Calculations on Li4CuAl4Si3 (No. 215) with r²SCAN yield a redness minus yellowness (a* − b*) of 28.